Relaxed structures from a DFT study of interstitial Ta at the Frank partial of vacancy type in Si (Fd-3m)

They can include metastable forms and reference structures, such as a clean host or a free molecule. Learned potentials proposed many of the starting structures, and made any amorphous part.

The defect in the dipole's cell (Si616Ta, charge +3), relaxed in r2SCAN:
617
Lattice="21.269 -20.057 -2.2998 19.0102 20.057 1.6686 0 0 15.3992" pbc="T T T"
Si 34.026 -6.045 -0.565
Si 34.035 -3.639 -0.58
Si 29.623 -3.282 -0.56
Si 36.271 -2.783 -0.604
Si 31.865 -7.088 -0.544
Si 22.992 -13.392 -0.353
Si 23.016 -11.042 -0.358
Si 29.712 -10.62 -0.443
Si 25.243 -10.184 -0.383
Si 25.262 -7.83 -0.383
Si 20.735 -7.292 -0.356
Si 27.451 -6.863 -0.396
Si 20.722 -4.986 -0.351
Si 27.495 -4.503 -0.411
Si 22.923 -4.206 -0.373
Si 18.591 -1.134 -0.366
Si 18.438 -17.271 -0.33
Si 20.71 -16.523 -0.338
Si 20.737 -14.172 -0.333
Si 16.213 -13.28 -0.297
Si 16.211 -10.926 -0.29
Si 18.491 -10.323 -0.324
Si 18.495 -8.005 -0.333
Si 14.014 -6.874 -0.29
Si 14.025 -4.54 -0.328
Si 16.333 -4.167 -0.342
Si 22.741 -1.927 -0.305
Si 24.855 -1.114 -0.27
Si 11.758 -9.703 -0.192
Si 11.72 -7.315 -0.159
Si 24.778 1.158 -0.163
Si 7.349 -6.048 -0.08
Si 27.034 1.474 -0.084
Si 7.379 -3.632 -0.038
Si 9.649 -2.884 -0.043
Si 2.812 -0.381 0.048
Si 7.302 0.438 0.134
Si 9.537 -0.35 0.247
Si 30.733 0.715 1.074
Si 32.901 -0.358 1.233
Si 32.887 -2.829 1.334
Si 13.166 -1.364 1.28
Si 39.697 -0.378 1.312
Si 37.451 0.401 1.292
Si 30.728 -6.433 1.401
Si 30.807 -4.048 1.37
Si 15.444 -1.139 1.435
Si 30.678 3.126 1.362
Si 32.949 3.754 1.369
Si 32.955 6.146 1.411
Si 26.363 -13.277 1.545
Si 26.385 -10.907 1.534
Si 28.574 -9.935 1.495
Si 28.607 -7.562 1.494
Si 24.108 -7.15 1.546
Si 26.28 -3.907 1.525
Ta 28.534 -2.321 1.483
Si 15.421 1.129 1.532
Si 28.552 7.375 1.487
Si 28.515 9.76 1.52
Si 21.857 -17.288 1.584
Si 24.115 -16.496 1.577
Si 17.322 -14.11 1.621
Si 24.134 -14.135 1.569
Si 19.598 -13.418 1.598
Si 19.619 -11.077 1.598
Si 21.873 -10.319 1.572
Si 15.112 -10.082 1.645
Si 21.879 -7.983 1.569
Si 15.101 -7.738 1.631
Si 17.393 -7.235 1.597
Si 17.41 -4.934 1.584
Si 24.065 -4.814 1.566
Si 19.633 -4.223 1.578
Si 12.955 -3.652 1.596
Si 19.605 -1.915 1.568
Si 21.751 -1.142 1.625
Si 17.529 1.95 1.604
Si 26.252 4.584 1.642
Si 26.262 6.919 1.612
Si 24.075 10.985 1.617
Si 24.085 13.346 1.629
Si 12.834 -10.625 1.718
Si 25.997 -1.545 1.7
Si 21.698 1.159 1.681
Si 17.354 4.232 1.681
Si 23.95 4.188 1.654
Si 12.768 4.412 1.744
Si 19.554 5.008 1.668
Si 19.543 7.317 1.677
Si 14.986 7.804 1.719
Si 21.782 8.042 1.653
Si 15.019 10.166 1.725
Si 21.794 10.362 1.652
Si 17.245 11.043 1.692
Si 17.273 13.397 1.693
Si 19.527 14.187 1.669
Si 19.555 16.538 1.677
Si 21.827 17.293 1.667
Si 8.403 -6.988 1.829
Si 10.65 -6.362 1.791
Si 10.649 -3.944 1.84
Si 27.707 0.182 1.793
Si 23.849 1.912 1.776
Si 12.8 6.792 1.762
Si 10.565 10.567 1.774
Si 3.966 -3.549 1.917
Si 6.236 -2.801 1.905
Si 10.686 3.14 1.937
Si 6.225 3.654 1.941
Si 6.235 6.044 1.916
Si 8.415 7.037 1.882
Si 6.187 -0.39 2.034
Si 3.948 0.406 1.985
Si 3.989 2.798 1.95
Si 10.553 0.679 2.228
Si 29.791 -0.495 2.808
Si 12.594 -0.117 3.149
Si 34.042 -3.647 3.243
Si 36.276 -2.783 3.24
Si 36.314 -0.387 3.203
Si 34.083 0.43 3.156
Si 31.873 -7.096 3.331
Si 34.031 -6.05 3.273
Si 34.037 2.85 3.28
Si 36.308 3.58 3.271
Si 29.712 -10.62 3.421
Si 27.422 -6.903 3.403
Si 29.586 -3.499 3.355
Si 16.443 -1.894 3.38
Si 29.637 4.034 3.35
Si 29.624 6.438 3.397
Si 31.876 7.047 3.356
Si 18.437 -17.274 3.522
Si 20.709 -16.526 3.513
Si 20.735 -14.177 3.518
Si 22.989 -13.399 3.497
Si 23.01 -11.051 3.493
Si 18.478 -10.337 3.529
Si 25.235 -10.202 3.464
Si 18.489 -8.016 3.52
Si 25.242 -7.855 3.465
Si 20.729 -7.299 3.502
Si 20.714 -4.991 3.504
Si 27.462 -4.553 3.451
Si 14.025 -4.541 3.523
Si 16.332 -4.167 3.508
Si 22.913 -4.212 3.515
Si 18.59 -1.134 3.483
Si 18.537 1.168 3.533
Si 14.214 1.582 3.451
Si 27.342 3.654 3.543
Si 25.175 7.781 3.541
Si 25.166 10.126 3.534
Si 27.441 10.683 3.464
Si 16.187 -13.314 3.554
Si 16.196 -10.951 3.562
Si 14.013 -6.875 3.561
Si 22.751 -1.932 3.554
Si 20.68 1.941 3.592
Si 13.972 3.87 3.645
Si 20.65 4.248 3.588
Si 16.159 4.822 3.616
Si 22.871 4.964 3.578
Si 16.156 7.151 3.636
Si 22.886 7.264 3.573
Si 18.381 7.998 3.607
Si 18.398 10.332 3.612
Si 20.651 11.101 3.583
Si 13.904 13.26 3.648
Si 20.675 13.441 3.589
Si 16.128 14.138 3.621
Si 22.95 14.145 3.562
Si 16.149 16.503 3.616
Si 18.406 17.301 3.605
Si 11.757 -9.704 3.66
Si 11.719 -7.316 3.692
Si 24.869 -1.129 3.669
Si 24.908 1.142 3.691
Si 11.662 7.48 3.699
Si 11.702 9.869 3.7
Si 13.876 10.881 3.655
Si 7.349 -6.048 3.77
Si 7.379 -3.633 3.813
Si 9.649 -2.884 3.807
Si 27.219 1.326 3.805
Si 9.555 6.314 3.809
Si 2.812 -0.381 3.899
Si 0.563 0.393 3.877
Si 7.359 2.872 3.87
Si 9.541 3.886 3.857
Si 7.301 0.439 3.984
Si 9.536 -0.35 4.097
Si 30.747 0.354 4.925
Si 13.168 -1.364 5.13
Si 32.982 -0.419 5.056
Si 37.447 0.398 5.143
Si 32.93 -2.858 5.173
Si 39.695 -0.379 5.164
Si 30.629 2.918 5.215
Si 32.894 3.67 5.223
Si 28.568 -9.893 5.344
Si 28.597 -7.5 5.339
Si 30.727 -6.369 5.256
Si 30.785 -3.946 5.285
Si 15.446 -1.138 5.285
Si 32.922 6.09 5.263
Si 28.554 7.374 5.342
Si 21.857 -17.287 5.435
Si 24.116 -16.492 5.428
Si 24.136 -14.131 5.42
Si 19.592 -13.424 5.448
Si 26.365 -13.266 5.397
Si 19.616 -11.083 5.448
Si 26.389 -10.892 5.386
Si 21.87 -10.323 5.424
Si 21.885 -7.99 5.422
Si 17.389 -7.239 5.448
Si 24.112 -7.154 5.402
Si 17.407 -4.938 5.434
Si 24.113 -4.826 5.418
Si 19.628 -4.226 5.432
Si 26.305 -3.889 5.395
Si 12.955 -3.652 5.446
Si 19.603 -1.918 5.415
Si 15.421 1.13 5.381
Si 26.269 6.898 5.448
Si 28.514 9.759 5.374
Si 17.316 -14.12 5.472
Si 15.106 -10.091 5.494
Si 15.098 -7.745 5.48
Si 21.749 -1.146 5.476
Si 21.724 1.156 5.508
Si 17.529 1.95 5.452
Si 17.354 4.232 5.53
Si 23.954 4.189 5.497
Si 26.263 4.555 5.47
Si 19.554 5.008 5.517
Si 19.543 7.317 5.527
Si 21.782 8.04 5.502
Si 21.794 10.361 5.501
Si 17.244 11.044 5.541
Si 24.074 10.985 5.465
Si 24.084 13.347 5.479
Si 17.273 13.397 5.542
Si 19.527 14.188 5.518
Si 19.554 16.539 5.527
Si 21.826 17.293 5.517
Si 12.829 -10.638 5.566
Si 10.649 -6.362 5.641
Si 26.095 -1.599 5.571
Si 23.88 1.915 5.592
Si 12.767 4.413 5.594
Si 12.799 6.792 5.613
Si 14.985 7.805 5.569
Si 15.018 10.166 5.574
Si 10.567 10.563 5.641
Si 8.403 -6.989 5.679
Si 10.649 -3.944 5.69
Si 8.415 7.037 5.74
Si 3.965 -3.548 5.767
Si 6.235 -2.8 5.754
Si 27.708 0.109 5.839
Si 3.948 0.407 5.837
Si 3.989 2.798 5.802
Si 10.685 3.141 5.788
Si 6.224 3.654 5.793
Si 6.235 6.045 5.77
Si 6.187 -0.389 5.885
Si 10.552 0.679 6.077
Si 29.726 -0.685 6.799
Si 12.593 -0.117 6.997
Si 34.076 0.41 7.017
Si 34.03 -6.054 7.126
Si 34.046 -3.655 7.108
Si 29.576 -3.146 7.134
Si 36.277 -2.788 7.093
Si 36.312 -0.392 7.058
Si 34.03 2.827 7.132
Si 36.3 3.572 7.121
Si 31.864 -7.084 7.179
Si 16.446 -1.895 7.228
Si 29.626 3.976 7.183
Si 29.623 6.4 7.235
Si 31.867 7.029 7.203
Si 22.994 -13.388 7.348
Si 23.022 -11.036 7.343
Si 29.708 -10.606 7.265
Si 25.251 -10.169 7.316
Si 25.281 -7.811 7.318
Si 27.472 -6.811 7.282
Si 27.504 -4.436 7.298
Si 22.922 -4.22 7.348
Si 18.594 -1.136 7.333
Si 14.211 1.583 7.299
Si 27.44 10.681 7.314
Si 18.435 -17.274 7.372
Si 20.709 -16.523 7.363
Si 20.738 -14.172 7.368
Si 16.183 -13.319 7.404
Si 16.194 -10.955 7.411
Si 18.476 -10.34 7.378
Si 18.488 -8.019 7.369
Si 20.729 -7.301 7.35
Si 14.012 -6.877 7.41
Si 20.721 -4.993 7.351
Si 14.024 -4.542 7.372
Si 16.332 -4.168 7.359
Si 22.752 -1.939 7.403
Si 18.551 1.168 7.372
Si 20.699 1.938 7.425
Si 27.321 3.676 7.406
Si 20.653 4.246 7.434
Si 22.873 4.961 7.424
Si 22.887 7.261 7.42
Si 25.177 7.772 7.378
Si 25.167 10.119 7.377
Si 20.649 11.102 7.431
Si 20.673 13.442 7.438
Si 22.949 14.146 7.411
Si 11.756 -9.709 7.507
Si 11.718 -7.319 7.54
Si 24.863 -1.121 7.475
Si 13.971 3.872 7.495
Si 16.158 4.823 7.465
Si 16.155 7.152 7.486
Si 18.38 8 7.456
Si 18.397 10.333 7.461
Si 13.876 10.883 7.505
Si 13.903 13.263 7.497
Si 16.128 14.137 7.471
Si 16.148 16.502 7.465
Si 18.404 17.301 7.455
Si 7.347 -6.045 7.618
Si 24.843 1.148 7.552
Si 11.665 7.475 7.555
Si 11.707 9.862 7.559
Si 7.379 -3.63 7.661
Si 9.649 -2.883 7.656
Si 0.56 0.393 7.729
Si 27.121 1.381 7.698
Si 7.359 2.871 7.721
Si 9.542 3.884 7.708
Si 9.557 6.311 7.663
Si 2.81 -0.381 7.751
Si 7.301 0.439 7.836
Si 9.537 -0.348 7.948
Si 30.726 0.365 8.798
Si 32.959 -0.425 8.914
Si 32.908 -2.863 9.027
Si 13.167 -1.363 8.977
Si 39.692 -0.378 9.016
Si 37.442 0.397 8.998
Si 30.714 -6.33 9.093
Si 30.735 -3.895 9.055
Si 15.445 -1.139 9.131
Si 30.618 2.913 9.072
Si 32.887 3.661 9.072
Si 32.918 6.082 9.112
Si 26.366 -13.262 9.246
Si 26.393 -10.886 9.235
Si 28.573 -9.891 9.197
Si 28.612 -7.503 9.193
Si 24.117 -7.143 9.247
Si 26.305 -3.862 9.238
Si 15.424 1.13 9.223
Si 28.553 7.356 9.184
Si 28.515 9.748 9.219
Si 21.859 -17.285 9.284
Si 24.116 -16.49 9.276
Si 17.316 -14.12 9.32
Si 24.139 -14.128 9.268
Si 19.593 -13.422 9.296
Si 19.618 -11.081 9.297
Si 21.873 -10.319 9.272
Si 15.105 -10.091 9.342
Si 21.891 -7.986 9.269
Si 15.098 -7.745 9.329
Si 17.389 -7.24 9.296
Si 17.41 -4.939 9.283
Si 24.118 -4.815 9.261
Si 19.633 -4.228 9.28
Si 12.955 -3.651 9.294
Si 19.605 -1.92 9.267
Si 21.752 -1.15 9.326
Si 17.533 1.95 9.29
Si 26.249 4.578 9.325
Si 26.261 6.912 9.3
Si 21.782 8.042 9.347
Si 21.793 10.362 9.349
Si 24.074 10.985 9.309
Si 24.084 13.346 9.325
Si 12.829 -10.637 9.414
Si 26.068 -1.572 9.404
Si 21.694 1.153 9.365
Si 17.355 4.232 9.377
Si 23.945 4.187 9.35
Si 12.769 4.412 9.447
Si 19.555 5.009 9.362
Si 19.543 7.317 9.373
Si 14.986 7.806 9.42
Si 15.018 10.168 9.426
Si 17.244 11.044 9.393
Si 17.272 13.397 9.393
Si 19.526 14.188 9.369
Si 19.553 16.538 9.378
Si 21.825 17.293 9.368
Si 8.402 -6.986 9.524
Si 10.65 -6.361 9.488
Si 10.649 -3.943 9.539
Si 23.839 1.913 9.456
Si 12.801 6.791 9.468
Si 10.564 10.573 9.488
Si 3.965 -3.55 9.616
Si 6.235 -2.8 9.604
Si 10.686 3.141 9.639
Si 6.225 3.656 9.643
Si 6.236 6.048 9.619
Si 8.413 7.047 9.585
Si 6.186 -0.389 9.735
Si 27.682 0.137 9.693
Si 3.947 0.407 9.687
Si 3.99 2.799 9.652
Si 10.556 0.68 9.929
Si 29.696 -0.663 10.679
Si 12.599 -0.116 10.848
Si 36.271 -2.785 10.945
Si 36.299 -0.39 10.912
Si 34.058 0.412 10.87
Si 31.852 -7.055 11.021
Si 34.027 -6.048 10.981
Si 34.038 -3.651 10.957
Si 29.57 -3.126 10.955
Si 34.026 2.828 10.983
Si 36.297 3.572 10.97
Si 29.622 3.977 11.039
Si 29.709 -10.603 11.117
Si 27.474 -6.803 11.126
Si 27.509 -4.425 11.133
Si 16.441 -1.894 11.077
Si 14.223 1.58 11.148
Si 29.621 6.403 11.087
Si 31.866 7.029 11.05
Si 18.439 -17.271 11.219
Si 20.711 -16.521 11.21
Si 20.74 -14.17 11.215
Si 22.996 -13.385 11.196
Si 23.025 -11.033 11.191
Si 18.479 -10.337 11.226
Si 25.253 -10.165 11.164
Si 18.491 -8.016 11.217
Si 25.285 -7.806 11.162
Si 20.733 -7.298 11.198
Si 20.727 -4.99 11.202
Si 14.024 -4.54 11.22
Si 16.332 -4.168 11.205
Si 22.931 -4.216 11.196
Si 18.587 -1.134 11.179
Si 18.528 1.169 11.223
Si 25.17 7.787 11.227
Si 25.164 10.13 11.226
Si 27.439 10.686 11.156
Si 16.185 -13.315 11.252
Si 16.195 -10.951 11.26
Si 14.013 -6.874 11.258
Si 22.757 -1.936 11.256
Si 24.87 -1.117 11.329
Si 20.668 1.943 11.273
Si 27.313 3.702 11.254
Si 13.976 3.867 11.344
Si 20.647 4.25 11.284
Si 16.161 4.822 11.314
Si 22.866 4.968 11.273
Si 16.158 7.151 11.336
Si 22.882 7.268 11.268
Si 18.383 7.998 11.306
Si 18.399 10.332 11.311
Si 20.651 11.1 11.281
Si 20.674 13.44 11.288
Si 16.126 14.137 11.323
Si 22.95 14.144 11.261
Si 16.147 16.502 11.319
Si 18.404 17.301 11.307
Si 11.757 -9.701 11.354
Si 11.719 -7.314 11.388
Si 24.82 1.152 11.406
Si 11.662 7.482 11.405
Si 11.701 9.872 11.408
Si 13.875 10.883 11.358
Si 13.9 13.263 11.352
Si 7.349 -6.048 11.468
Si 7.379 -3.633 11.511
Si 9.649 -2.884 11.506
Si 27.091 1.416 11.538
Si 9.554 6.319 11.511
Si 2.809 -0.381 11.601
Si 0.559 0.394 11.58
Si 7.36 2.873 11.57
Si 9.541 3.889 11.557
Si 7.302 0.439 11.684
Si 9.538 -0.35 11.796
Si 30.684 0.333 12.71
Si 13.169 -1.363 12.829
Si 32.942 -0.41 12.78
Si 37.437 0.399 12.848
Si 30.749 -3.878 12.866
Si 32.92 -2.845 12.887
Si 39.689 -0.378 12.866
Si 30.613 2.914 12.932
Si 32.883 3.666 12.922
Si 28.568 -9.888 13.048
Si 28.6 -7.494 13.046
Si 30.707 -6.325 12.954
Si 15.447 -1.139 12.984
Si 32.917 6.088 12.961
Si 28.548 7.385 13.022
Si 21.858 -17.285 13.133
Si 24.116 -16.491 13.126
Si 24.137 -14.129 13.118
Si 19.598 -13.417 13.144
Si 26.365 -13.263 13.095
Si 19.623 -11.076 13.145
Si 26.389 -10.888 13.084
Si 21.877 -10.316 13.12
Si 21.894 -7.982 13.117
Si 17.391 -7.236 13.144
Si 24.123 -7.141 13.094
Si 17.409 -4.935 13.131
Si 24.135 -4.811 13.109
Si 19.631 -4.224 13.125
Si 26.332 -3.856 13.086
Si 12.956 -3.651 13.144
Si 19.595 -1.917 13.114
Si 15.425 1.129 13.081
Si 26.256 6.934 13.147
Si 28.512 9.767 13.063
Si 17.323 -14.11 13.169
Si 15.111 -10.082 13.191
Si 15.099 -7.738 13.178
Si 26.114 -1.562 13.243
Si 21.739 -1.141 13.165
Si 21.666 1.161 13.209
Si 17.534 1.949 13.152
Si 17.355 4.231 13.23
Si 23.94 4.202 13.2
Si 26.243 4.605 13.17
Si 19.554 5.008 13.216
Si 19.544 7.316 13.226
Si 21.783 8.04 13.202
Si 21.794 10.36 13.201
Si 17.245 11.043 13.242
Si 24.075 10.984 13.164
Si 24.085 13.345 13.177
Si 17.272 13.397 13.243
Si 19.527 14.188 13.219
Si 19.553 16.539 13.229
Si 21.826 17.292 13.218
Si 12.833 -10.624 13.262
Si 10.651 -6.361 13.339
Si 23.803 1.93 13.294
Si 12.77 4.409 13.293
Si 12.803 6.787 13.312
Si 14.987 7.805 13.269
Si 15.019 10.168 13.276
Si 10.558 10.592 13.337
Si 8.403 -6.987 13.377
Si 10.65 -3.943 13.389
Si 8.414 7.049 13.438
Si 3.966 -3.55 13.466
Si 6.236 -2.801 13.454
Si 27.684 0.197 13.51
Si 3.95 0.408 13.535
Si 3.99 2.8 13.501
Si 10.687 3.139 13.486
Si 6.225 3.658 13.492
Si 6.236 6.05 13.468
Si 6.188 -0.39 13.583
Si 10.554 0.678 13.776
Si 29.629 -0.53 14.694
Si 12.595 -0.117 14.698
Si 34.057 0.426 14.728
Si 36.297 -0.387 14.766
Si 34.037 2.849 14.829
Si 36.308 3.581 14.817
Si 16.444 -1.894 14.931
Si 29.62 4.052 14.862
Si 29.615 6.45 14.921
Si 31.872 7.048 14.897
Si 14.216 1.581 15
Si 27.44 10.684 15.011
Si 18.54 1.169 15.084
Si 20.684 1.941 15.143
Si 27.313 3.75 15.098
Si 20.649 4.249 15.138
Si 22.868 4.964 15.131
Si 22.885 7.265 15.125
Si 25.174 7.782 15.088
Si 25.165 10.127 15.082
Si 20.651 11.101 15.132
Si 20.675 13.44 15.138
Si 22.95 14.144 15.111
Si 13.973 3.869 15.195
Si 16.16 4.821 15.165
Si 16.158 7.15 15.186
Si 11.664 7.476 15.246
Si 18.382 7.998 15.157
Si 11.705 9.865 15.244
Si 18.399 10.332 15.161
Si 13.876 10.885 15.207
Si 13.9 13.267 15.203
Si 16.126 14.138 15.173
Si 16.145 16.503 15.169
Si 18.403 17.301 15.157
Si 0.564 0.394 15.426
Si 7.36 2.871 15.418
Si 9.543 3.883 15.404
Si 9.558 6.31 15.356
